Simulation summary

Crystal & Space group & Case & Theory & ¹³C hyperfine A-tensor eigenvalue closest to zero [MHz] & Intermediate-magnitude principal value of the ¹³C hyperfine tensor [MHz] & Principal ¹³C hyperfine coupling constant of largest magnitude [MHz] & Core-polarization contribution to the ¹³C isotropic hyperfine coupling constant [MHz] \\
\hline
3C-SiC & F-43m & B on C's site next to B on C's site, 3C polytype, charge -1, spin 1/2, about C2v symmetry, nucleus: C with 4 Si at 1.88 to 1.91 Å, 3.11 Å from the atom with the most spin, mean of 2 alike & HSE06 & 14.3 & 14.3 & 29.3 & -5.23 \\
cubic carbon & Fd-3m & magnesium-vacancy complex (VC–MgC), charge -3, spin 1/2, about Ci symmetry, nucleus: C with 4 C at 1.53 to 1.55 Å, 2.43 Å from the atom with the most spin, mean of 2 alike & HSE06 & 9.30 & 9.35 & 14.5 & -1.58 \\